Simulation summary

We ran HISS on the F-decorated N dangling bond at an Si–N–Si site close to the Si₃N₄-on-Si(001) interface (a-Si₃N₄ side of interface 1, d = 4.4 Å) (remark: one site in one model; shallow levels aren't counted; a lower structure may be missing) and found that its charge state of lowest formation energy over the whole Si band gap is 0.00 e.